DFT results

- Ir5Al6 (Immm): r2SCAN meta-GGA imaginary part of the interband dielectric function at 0.5 eV 44, imaginary part of the interband dielectric function at 0.75 eV 42, imaginary part of the interband dielectric function at 1 eV 21, imaginary part of the interband dielectric function at 1.25 eV 14, imaginary part of the interband dielectric function at 1.5 eV 15, imaginary part of the interband dielectric function at 2 eV 21
- BaLaAg5Al5 (Pmmm): r2SCAN meta-GGA imaginary part of the interband dielectric function at 3 eV 12, imaginary part of the interband dielectric function at 5 eV 5.2
- Ti3Ni4P4 (Pm): r2SCAN meta-GGA imaginary part of the interband dielectric function at 3 eV 14, imaginary part of the interband dielectric function at 5 eV 8.5
- BaCuGa3 (Cmcm): r2SCAN meta-GGA imaginary part of the interband dielectric function at 3 eV 13, imaginary part of the interband dielectric function at 5 eV 6.1
- Y2Au2Zn (P4/mbm): r2SCAN meta-GGA imaginary part of the interband dielectric function at 3 eV 10, imaginary part of the interband dielectric function at 5 eV 6.0
- Fe2Co3 (R-3m): r2SCAN meta-GGA imaginary part of the interband dielectric function at 0.5 eV 26, imaginary part of the interband dielectric function at 0.75 eV 26, imaginary part of the interband dielectric function at 1 eV 20, imaginary part of the interband dielectric function at 1.25 eV 14, imaginary part of the interband dielectric function at 1.5 eV 13, imaginary part of the interband dielectric function at 2 eV 14
- Y3IrAl3SnSi (P-6): r2SCAN meta-GGA imaginary part of the interband dielectric function at 0.5 eV 13, imaginary part of the interband dielectric function at 0.75 eV 6.6, imaginary part of the interband dielectric function at 1 eV 11, imaginary part of the interband dielectric function at 1.25 eV 16, imaginary part of the interband dielectric function at 1.5 eV 17, imaginary part of the interband dielectric function at 2 eV 19
- Sc4NiPt3 (Pmmm): r2SCAN meta-GGA imaginary part of the interband dielectric function at 0.5 eV 24, imaginary part of the interband dielectric function at 0.75 eV 13, imaginary part of the interband dielectric function at 1 eV 13, imaginary part of the interband dielectric function at 1.25 eV 7.6, imaginary part of the interband dielectric function at 1.5 eV 7.0, imaginary part of the interband dielectric function at 2 eV 7.2
- LaYMgZn (P4mm): r2SCAN meta-GGA imaginary part of the interband dielectric function at 3 eV 9.3, imaginary part of the interband dielectric function at 5 eV 5.1
- Sc2Zn2Al (Immm): r2SCAN meta-GGA imaginary part of the interband dielectric function at 3 eV 7.4, imaginary part of the interband dielectric function at 5 eV 9.7
- Ni2RhGe (Fmmm): r2SCAN meta-GGA imaginary part of the interband dielectric function at 0.5 eV 82, imaginary part of the interband dielectric function at 0.75 eV 53, imaginary part of the interband dielectric function at 1 eV 47, imaginary part of the interband dielectric function at 1.25 eV 40, imaginary part of the interband dielectric function at 1.5 eV 36, imaginary part of the interband dielectric function at 2 eV 32
- Zr2In3 (P4/m): r2SCAN meta-GGA imaginary part of the interband dielectric function at 0.5 eV 48, imaginary part of the interband dielectric function at 0.75 eV 30, imaginary part of the interband dielectric function at 1 eV 25, imaginary part of the interband dielectric function at 1.25 eV 24, imaginary part of the interband dielectric function at 1.5 eV 23, imaginary part of the interband dielectric function at 2 eV 20
- PbSnSe2 (P4/mmm): r2SCAN+rVV10 imaginary part of the interband dielectric function at 0.5 eV 8.2, imaginary part of the interband dielectric function at 0.75 eV 7.2, imaginary part of the interband dielectric function at 1 eV 8.9, imaginary part of the interband dielectric function at 1.25 eV 13, imaginary part of the interband dielectric function at 1.5 eV 17, imaginary part of the interband dielectric function at 2 eV 25
- Ca2Pt2ZnIn3 (Cm): r2SCAN meta-GGA imaginary part of the interband dielectric function at 0.5 eV 47, imaginary part of the interband dielectric function at 0.75 eV 29, imaginary part of the interband dielectric function at 1 eV 27, imaginary part of the interband dielectric function at 1.25 eV 21, imaginary part of the interband dielectric function at 1.5 eV 22, imaginary part of the interband dielectric function at 2 eV 13
- V3Fe (P4/mmm): r2SCAN meta-GGA imaginary part of the interband dielectric function at 0.5 eV 80, imaginary part of the interband dielectric function at 0.75 eV 55, imaginary part of the interband dielectric function at 1 eV 45, imaginary part of the interband dielectric function at 1.25 eV 41, imaginary part of the interband dielectric function at 1.5 eV 32, imaginary part of the interband dielectric function at 2 eV 30
- Y3Rh4Si4 (Immm): r2SCAN meta-GGA imaginary part of the interband dielectric function at 0.5 eV 88, imaginary part of the interband dielectric function at 0.75 eV 57, imaginary part of the interband dielectric function at 1 eV 45, imaginary part of the interband dielectric function at 1.25 eV 28, imaginary part of the interband dielectric function at 1.5 eV 20, imaginary part of the interband dielectric function at 2 eV 13